Calculations on MoTeSe (#160) with r2SCAN+rVV10 yield a ρ of 7.29 g/cm^3, a formation energy ΔEcp relative to the most competing phases of 25 meV atom⁻¹ and an E_coh of 4.24 eV atom⁻¹.